Computed values

With GGA-PBEsol, we obtain for the band of the rock of SiH2 bonded to I and O (mixed with the twist of SiH2 bonded to I and O; skeletal bend at SiH2 bonded to I and O; one mode per cell) at the reacting site before the step O-SiH2I* + H2O → O-SiH2(OH)* + HI (earlier: SiH2I2 binds at O-H and loses I as HI) on α-cristobalite SiO2(101) with 4.9 single silanols per nm² (1.6 nm² cell) (remark: not checked against measurements) an infrared intensity (per cell, field normal to the surface) of 2.5 km/mol.
With GGA-PBEsol, we obtain for the band of the scissor of SiH2 bonded to Ge and Si (one mode per cell) at the reacting site after the step Si2H6(g) → Si2H5* + H* (at the two atoms of one dimer (bare Si and bare Ge)) on Si(001)-(2×1) surface terminated with hydrogen except at the reaction site (A_cell = 2.4 nm²) (remark: not checked against measurements; the product may have lower forms; rough, from few k-points) an infrared intensity (per cell, summed over both in-plane directions) of 6.9 km/mol.